α-cristobalite SiO2(101) slab bearing 4.9 single silanols (≡Si-OH) per square nanometer of surface, band of the antisymmetric N-H stretch of NH2 bonded to Hf (one mode per cell) at the reacting site after the step O-HfI3* + NH3 → O-HfI2(NH2)* + HI (earlier: HfI4 binds at O-H and loses I as HI), 1.6 nm² cell by r2SCAN+rVV10 (remark: such values missed their lab check in r2SCAN+rVV10; the product may have lower forms) → harmonic frequency ω 3563 cm⁻¹, anharmonic vibrational frequency in the Morse approximation 3407 cm⁻¹, harmonic wavenumber after deuteration (H → D) 2624 cm⁻¹